α-cristobalite SiO2(101) surface with 4.9 NH2 groups per nm², butanethiol adsorbed, 1.63 nm² cell by rev-vdW-DF2//r²SCAN+rVV10 (remark: not checked against measurements; the slab has a lower form; the surface is metastable, as it has a lower form) => molecular adsorption energy (negative if bound) -0.59 eV
bare W(110), isopropoxodimethylaluminium adsorbed on a full inhibitor layer of bis(dimethylamino)dimethylsilane (bound by SiMe2(NMe2)2 → SiC4H12N* + C2H6N*; 1.3 per nm²), less one molecule per cell,, 1.48 nm² cell by r²SCAN+rVV10 (remark: not checked against measurements) => molecular adsorption energy (negative if bound) -2.74 eV
clean Ru(0001), dichlorobis(cyclopentadienyl)hafnium adsorbed on a full inhibitor layer of (dimethylamino)trimethylsilane (bound by SiMe3(NMe2) → SiC5H14N* + ½ H2; 1.9 per nm²), less one molecule per cell,, 1.57 nm² cell by r²SCAN+rVV10 (remark: not checked against measurements) => molecular adsorption energy (negative if bound) -1.86 eV
clean Cu(111), (cyclopentadienyl)tris(dimethylamido)hafnium adsorbed on a full inhibitor layer of methanethiol (bound by MeSH → CH3S* + ½ H2; 6.1 per nm²), 1.48 nm² cell by optB88-vdW//r²SCAN+rVV10 (remark: not checked against measurements) => molecular adsorption energy (negative if bound) -0.93 eV
bare amorphous HfO2, (dimethylamino)trimethylsilane adsorbed, 1.19 nm² cell by HSE06-D3(BJ)//r²SCAN+rVV10 (remark: not checked against measurements; one patch of a glass that a learned potential made) => molecular adsorption energy (negative if bound) -1.94 eV
hydroxylated monoclinic ZrO2(-111), with 4.5 bridging OH per nm², bis(ethylcyclopentadienyl)ruthenium adsorbed on a full inhibitor layer of butylphosphonic acid (bound by BuPO3H2 + OH* → PC4H10O3* + H2O; 4.5 per nm²), less one molecule per cell,, 1.33 nm² cell by ωB97M-V//r²SCAN+rVV10 (remark: not checked against measurements; the reference layer relaxed to a lower form) => molecular adsorption energy (negative if bound) -1.12 eV
a-Ta2O5 (4.7 OH/nm²), MoO2Cl2 adsorbed on a full inhibitor layer of (dimethylamino)trimethylsilane (bound by SiMe3(NMe2) + H* → SiC3H9* + C2H7N; 3.9 per nm²), less one molecule per cell,, 1.27 nm² cell by optB88-vdW//r²SCAN+rVV10 (remark: not checked against measurements; one patch of a glass that a learned potential made; the slab has a lower form) => molecular adsorption energy (negative if bound) -0.82 eV
Cu2O(100) with 5.6 bridging OH per nm² (a model of copper's native oxide), carrying the product of Mo(CO)6 → Mo(CO)5* + CO, H2 adsorbed, 1.43 nm² cell by HSE06-D3(BJ)//r²SCAN+rVV10 (remark: not checked against measurements) => molecular adsorption energy (negative if bound) -0.11 eV